Calculated properties

Formula; Symmetry; Theory; Result; experimental value
CoSnSb; F-43m; N12; "elastic stiffness coefficient c44 21.08 GPa; νH 0.365; polycrystalline longitudinal sound velocity 4.176 km/s; shear sound speed (polycrystalline) 1.927 km/s; Debye characteristic temperature from elastic data 241.5 K"; -
Pb3SnTe4; R-3m; GFN1-xTB (tight binding); "elastic stiffness coefficient c44 121.6 GPa; νH 0.276; polycrystalline longitudinal sound velocity 4.346 km/s; shear sound speed (polycrystalline) 2.417 km/s; Debye characteristic temperature from elastic data 261.1 K"; -
Rb₂NbSeCl₅; I4mm; PET-MAD-S 1.6 (machine-learned potential); "elastic stiffness coefficient c44 10.09 GPa; νH 0.278; polycrystalline longitudinal sound velocity 2.766 km/s; shear sound speed (polycrystalline) 1.533 km/s; Debye characteristic temperature from elastic data 165.2 K"; -
MgTa₃B₈; P6/mmm; SevenNet-0 (machine-learned potential); "elastic stiffness coefficient c44 47.71 GPa; νH 0.373; polycrystalline longitudinal sound velocity 6.276 km/s; shear sound speed (polycrystalline) 2.825 km/s; Debye characteristic temperature from elastic data 450.5 K"; -
roquesite (copper indium disulfide); -; PET-OMAD-S (machine-learned potential); "elastic stiffness coefficient c44 34.73 GPa; νH 0.360; polycrystalline longitudinal sound velocity 4.594 km/s; shear sound speed (polycrystalline) 2.147 km/s; Debye characteristic temperature from elastic data 261.9 K"; Debye temperature 264 K (chalcopyrite)
BaSrCu2Si2; P-3m1; MACE-MPA-0 (machine-learned potential); "elastic stiffness coefficient c44 26.20 GPa; νH 0.261; polycrystalline longitudinal sound velocity 4.143 km/s; shear sound speed (polycrystalline) 2.357 km/s; Debye characteristic temperature from elastic data 270.2 K"; -
In₄PAs₃; P3m1; PBEsol; "elastic stiffness coefficient c44 22.16 GPa; νH 0.299; empirical Vickers hardness estimate 4.041 GPa; polycrystalline longitudinal sound velocity 4.159 km/s; shear sound speed (polycrystalline) 2.226 km/s; Debye characteristic temperature from elastic data 245.3 K"; -
CaMgAgLa; F-43m; PBEsol; "elastic stiffness coefficient c44 24.60 GPa; νH 0.296; polycrystalline longitudinal sound velocity 3.732 km/s; shear sound speed (polycrystalline) 2.009 km/s; Debye characteristic temperature from elastic data 221.8 K"; -
Mg₂Hg₂ZnS₅; R3m; PET-MAD-S 1.6 (machine-learned potential); "elastic stiffness coefficient c44 16.75 GPa; νH 0.357; polycrystalline longitudinal sound velocity 4.190 km/s; shear sound speed (polycrystalline) 1.978 km/s; Debye characteristic temperature from elastic data 231.8 K"; -
ZrAgSn; F-43m; HSE06; "elastic stiffness coefficient c44 45.95 GPa; νH 0.351; polycrystalline longitudinal sound velocity 4.370 km/s; shear sound speed (polycrystalline) 2.094 km/s; Debye characteristic temperature from elastic data 247.8 K"; -
zircon-type calcium chromate(VI); -; r2SCAN; "elastic stiffness coefficient c44 34.39 GPa; νH 0.332; polycrystalline longitudinal sound velocity 6.208 km/s; shear sound speed (polycrystalline) 3.115 km/s; Debye characteristic temperature from elastic data 433.8 K"; -
Co₇Al₂; P-3m1; PET-OMat-S (machine-learned potential); "elastic stiffness coefficient c44 59.10 GPa; νH 0.345; polycrystalline longitudinal sound velocity 5.859 km/s; shear sound speed (polycrystalline) 2.849 km/s; Debye characteristic temperature from elastic data 424.1 K"; -
HgMg₄S₅; I-4m2; PET-MAD-S 1.6+D3(BJ) (machine-learned potential); "elastic stiffness coefficient c44 28.01 GPa; νH 0.360; polycrystalline longitudinal sound velocity 5.037 km/s; shear sound speed (polycrystalline) 2.357 km/s; Debye characteristic temperature from elastic data 277.8 K"; -
In₅N₂PAs₂; R3m; PET-OMAD-S (machine-learned potential); "elastic stiffness coefficient c44 25.16 GPa; νH 0.328; empirical Vickers hardness estimate 4.234 GPa; polycrystalline longitudinal sound velocity 4.321 km/s; shear sound speed (polycrystalline) 2.184 km/s; Debye characteristic temperature from elastic data 259.7 K"; -
PbSnSSe; R-3m; PBEsol; "elastic stiffness coefficient c44 50.71 GPa; νH 0.263; polycrystalline longitudinal sound velocity 3.785 km/s; shear sound speed (polycrystalline) 2.146 km/s; Debye characteristic temperature from elastic data 239.9 K"; -
MgZnSe₂; R3m; SevenNet-l3i5 (machine-learned potential); "elastic stiffness coefficient c44 14.10 GPa; νH 0.343; polycrystalline longitudinal sound velocity 4.139 km/s; shear sound speed (polycrystalline) 2.023 km/s; Debye characteristic temperature from elastic data 230.2 K"; -
Y2PdAg; P4/mmm; MACE-MPA-0 (machine-learned potential); "elastic stiffness coefficient c44 29.85 GPa; νH 0.315; polycrystalline longitudinal sound velocity 3.962 km/s; shear sound speed (polycrystalline) 2.059 km/s; Debye characteristic temperature from elastic data 240.8 K"; -
CuPtF₆; R-3; SevenNet-0 (machine-learned potential); "elastic stiffness coefficient c44 12.24 GPa; νH 0.345; polycrystalline longitudinal sound velocity 2.827 km/s; shear sound speed (polycrystalline) 1.375 km/s; Debye characteristic temperature from elastic data 195.5 K"; -
Ca2Ag3La; P4/mmm; SevenNet-0 (machine-learned potential); "elastic stiffness coefficient c44 15.22 GPa; νH 0.343; polycrystalline longitudinal sound velocity 3.216 km/s; shear sound speed (polycrystalline) 1.571 km/s; Debye characteristic temperature from elastic data 176.0 K"; -
InGaAlP₃; P3m1; PET-OMAD-S (machine-learned potential); "elastic stiffness coefficient c44 31.80 GPa; νH 0.288; empirical Vickers hardness estimate 5.518 GPa; polycrystalline longitudinal sound velocity 5.654 km/s; shear sound speed (polycrystalline) 3.085 km/s; Debye characteristic temperature from elastic data 365.9 K"; -
Cd₄SSeTe₂; P3m1; PBEsol; "elastic stiffness coefficient c44 12.31 GPa; νH 0.361; polycrystalline longitudinal sound velocity 3.425 km/s; shear sound speed (polycrystalline) 1.595 km/s; Debye characteristic temperature from elastic data 171.9 K"; -
CsNa₂Bi; R-3m; PET-MAD-S 1.6 (machine-learned potential); "elastic stiffness coefficient c44 6.66 GPa; νH 0.177; polycrystalline longitudinal sound velocity 2.416 km/s; shear sound speed (polycrystalline) 1.514 km/s; Debye characteristic temperature from elastic data 145.8 K"; -
TaPdGe₂; P4/nmm; PET-OMat-S (machine-learned potential); "elastic stiffness coefficient c44 64.80 GPa; νH 0.404; polycrystalline longitudinal sound velocity 4.132 km/s; shear sound speed (polycrystalline) 1.658 km/s; Debye characteristic temperature from elastic data 220.2 K"; -
CaRhNiSi₂; I-4m2; SevenNet-l3i5 (machine-learned potential); "elastic stiffness coefficient c44 49.10 GPa; νH 0.321; polycrystalline longitudinal sound velocity 5.739 km/s; shear sound speed (polycrystalline) 2.947 km/s; Debye characteristic temperature from elastic data 388.0 K"; -
MoCo6Ga; P4/mmm; SevenNet-l3i5 (machine-learned potential); "elastic stiffness coefficient c44 136.5 GPa; maximum zone-centre vibrational frequency of the computational cell 289.3 cm⁻¹; νH 0.314; polycrystalline longitudinal sound velocity 5.584 km/s; shear sound speed (polycrystalline) 2.905 km/s; Debye characteristic temperature from elastic data 428.3 K"; -
V₂Ru₃Zn; P4/mmm; HSE06; "elastic stiffness coefficient c44 125.1 GPa; νH 0.274; polycrystalline longitudinal sound velocity 6.509 km/s; shear sound speed (polycrystalline) 3.632 km/s; Debye characteristic temperature from elastic data 508.6 K"; -
NaLi2KI4; I-42m; SevenNet-0 (machine-learned potential); "elastic stiffness coefficient c44 5.46 GPa; νH 0.326"; -
Zr2Tl; I4/mmm; HSE06; elastic stiffness coefficient c44 93.61 GPa; -
Rh₂PtIn; P4/mmm; PET-OMat-S (machine-learned potential); "elastic stiffness coefficient c44 112.8 GPa; νH 0.330; polycrystalline longitudinal sound velocity 4.606 km/s; shear sound speed (polycrystalline) 2.323 km/s; Debye characteristic temperature from elastic data 308.6 K"; -
Cs₂MoOF₅; I4mm; PBEsol; "elastic stiffness coefficient c44 5.27 GPa; maximum spin magnetic moment on a single atom 0.505 Bohr magnetons; νH 0.333; polycrystalline longitudinal sound velocity 2.292 km/s; shear sound speed (polycrystalline) 1.148 km/s; Debye characteristic temperature from elastic data 139.3 K"; -
ZrAgGa₂; P4/mmm; MACE-MPA-0 (machine-learned potential); "elastic stiffness coefficient c44 60.94 GPa; νH 0.282; polycrystalline longitudinal sound velocity 4.611 km/s; shear sound speed (polycrystalline) 2.541 km/s; Debye characteristic temperature from elastic data 321.7 K"; -
MgAl4; I4/m; MACE-MPA-0 (machine-learned potential); "elastic stiffness coefficient c44 29.73 GPa; νH 0.340; polycrystalline longitudinal sound velocity 6.521 km/s; shear sound speed (polycrystalline) 3.211 km/s; Debye characteristic temperature from elastic data 413.5 K"; -